DFT results

Compound & Space group & System & Functional & Result \\
\hline
iron(III) phosphite & P6₃/m, No. 176 & - & r2SCAN+U & highest phonon frequency 2519 cm-1; mean phonon frequency 649 cm-1; Debye temperature of the mean phonon frequency 1244 K; widest phonon gap 1270 cm-1; zero point energy 120.6 meV/atom; isochoric specific heat at 298 K 0.701 J/(g K) \\
La3Zn2Sb3O14 & R-3m & electrons & HSE06 with spin–orbit coupling & highest power factor over relaxation time (300 K) 2.5 ×10¹⁰ W/(m K² s); highest power factor over relaxation time (600 K) 6.9 ×10¹⁰ W/(m K² s); highest power factor over relaxation time (900 K) 12 ×10¹⁰ W/(m K² s) \\